Calculated properties

DFT (r2SCAN) gives K2CaGe2Te2O12 in C2/m a principal EFG component Vzz at K of 10.43 10²¹ V/m², an EFG asymmetry parameter η at K of 0.14, a nuclear quadrupole resonance frequency of ³⁹K of 7.63 MHz and a magnitude of e²qQ/h for ³⁹K of 15.21 MHz.